DFT results

NaCu$_{3}$ZrTe$_{2}$S$_{2}$ (space group Cmm2, no. 35) by r²SCAN → energy of formation -0.7 eV per atom
Mg$_{6}$Ga$_{2}$N (space group Fm$\bar{3}$m, no. 225) by rev-vdW-DF2 (remark: doubtful: it includes the strain energy of another functional's geometry) → energy of formation -0.2 eV per atom
Sn$_{2}$HfSiO$_{6}$ (space group R3, no. 146) by rMS-RPBEl (remark: doubtful: it includes the strain energy of another functional's geometry) → energy of formation -2.1 eV per atom
YSc$_{2}$N (space group R$\bar{3}$m, no. 166) by HSE06 (remark: doubtful: it includes the strain energy of another functional's geometry) → energy of formation -0.9 eV per atom
ZnAlGaSiAs$_{4}$ (space group I$\bar{4}$, no. 82) by LDA → energy of formation -0.3 eV per atom
InAlSe2 (space group P-1) by WC (remark: doubtful: it includes the strain energy of another functional's geometry) → energy of formation -0.7 eV per atom
Hf$_{6}$In$_{2}$S (space group Fm$\bar{3}$m, no. 225) by r2SCAN+D3(BJ) → energy of formation -0.5 eV per atom
CuNi$_{3}$O$_{4}$ (space group Fmmm, no. 69) by rev-vdW-DF2 (remark: doubtful: it includes the strain energy of another functional's geometry) → energy of formation -0.9 eV per atom
ordered Ta$_{2}$Ge$_{0.5}$Si$_{0.5}$ (space group P4/mcc, no. 124) by PET-OMat-S (machine-learned potential) → energy of formation -0.4 eV per atom
Fe$_{3}$Ir (space group Pmmn, no. 59) by PET-OMat-S (machine-learned potential) → energy of formation 0.0 eV per atom
In$_{5}$CP$_{4}$ (space group I4/m, no. 87) by PET-OMAD-S (machine-learned potential) → energy of formation 0.3 eV per atom
CaPb$_{3}$Cu$_{4}$As$_{4}$F$_{4}$ (space group I4mm, no. 107) by r2SCAN+SOC (remark: doubtful: it includes the strain energy of another functional's geometry) → energy of formation -1.1 eV per atom
NbMoS$_{3}$Se (space group Pm, no. 6) by TM (remark: doubtful: it includes the strain energy of another functional's geometry) → energy of formation -1.0 eV per atom
Y$_{6}$Ga$_{2}$Se$_{9}$S$_{3}$ (space group P1, no. 1) by HSE06 → energy of formation -1.8 eV per atom
Ta3Zn2N (space group P4132) by HSE06 (remark: doubtful: it includes the strain energy of another functional's geometry) → energy of formation -0.6 eV per atom
Mg$_{2}$CuAl (space group P6$_{3}$/mmc, no. 194) by r2SCAN-L (remark: doubtful: it includes the strain energy of another functional's geometry) → energy of formation -0.1 eV per atom
La$_{2}$PbI$_{2}$ (space group P$\bar{3}$m1, no. 164) by rVV10 → energy of formation -1.3 eV per atom
K$_{2}$CeCuAgS$_{4}$ (space group Cm, no. 8) by PBEsol → energy of formation -1.2 eV per atom
ordered Ba$_{0.25}$Sr$_{0.75}$S (space group P6$_{3}$/mmc, no. 194) by HSE06 → energy of formation -2.2 eV per atom
Pb$_{3}$CdSnTe$_{5}$ (space group Cm, no. 8) by r²SCAN → energy of formation -0.4 eV per atom
Ag$_{5}$Sn (space group Cmmm, no. 65) by WC → energy of formation 0.0 eV per atom
ordered AlP$_{0.25}$As$_{0.75}$ (space group P3m1, no. 156) by PET-OMat-S (machine-learned potential) → energy of formation -0.5 eV per atom
Ba2MgCd (space group P4/mmm) by PET-OMat-S (machine-learned potential) → energy of formation -0.2 eV per atom
ZnHgGe$_{2}$P$_{2}$As$_{2}$ (space group P1, no. 1) by PBEsol → energy of formation -0.1 eV per atom